Computed values

formula & space group & system & functional & result \\
\hline
tetragonal CaLaZn & I4mm & - & DFT-PBEsol & lowest optical phonon at the zone centre (negative if imaginary) 102.3 cm⁻¹; resistivity from phonons at 300 K (in the basal plane) 45.35 μΩ cm; resistivity from phonons at 300 K (along c) 430.0 μΩ cm; electron-phonon coupling constant λ 0.439; electrons' mean free path at 300 K 3.561 nm \\
rock salt indium phosphide & Fm-3m & -1% biaxial strain in the (110) plane & CHGNet 0.3.0 (machine-learned potential) & lowest optical phonon at the zone centre (negative if imaginary) -114.5 cm⁻¹ \\
InGa5N4As2 & P1 & - & DFT-PBEsol & lowest optical phonon at the zone centre (negative if imaginary) 77.61 cm⁻¹ \\
tetragonal Y$_{2}$LuAlO & P4/mmm & - & DFT-PBEsol & lowest optical phonon at the zone centre (negative if imaginary) 118.9 cm⁻¹ \\